{"formula": "Li4Ge5O12", "sg": "No. 24", "xc": "r²SCAN", "magnetization M [μ_B/atom]": 0.00}
{"formula": "Nb2Se3", "sg": "P21/m", "xc": "r²SCAN", "magnetization M [μ_B/atom]": 0.00}
{"formula": "Al2CuRh", "sg": "No. 123", "xc": "r²SCAN", "magnetization M [μ_B/atom]": 0.00}
{"formula": "NbTiZrAs", "sg": "No. 63", "xc": "r²SCAN", "magnetization M [μ_B/atom]": 0.00}
{"formula": "Li3PO2S2", "sg": "No. 4", "xc": "r2SCAN+rVV10", "magnetization M [μ_B/atom]": 0.00}
{"formula": "ZrS2C2N2Cl2", "sg": "No. 2", "xc": "r2SCAN+D4", "magnetization M [μ_B/atom]": 0.00}
{"formula": "Ga3Pt2", "sg": "No. 164", "xc": "r²SCAN", "magnetization M [μ_B/atom]": 0.00}
{"formula": "ZnPdLi2", "sg": "No. 225", "xc": "r²SCAN", "magnetization M [μ_B/atom]": 0.00}